Calculated properties

Within r2SCAN+rVV10, CrKGeSe₃ (space group P2₁/m) is found to have an E_form of -0.85 eV/atom.
Within r2SCAN+rVV10, C₇H₉NO (space group P2₁/c) is found to have an E_form of -0.20 eV/atom.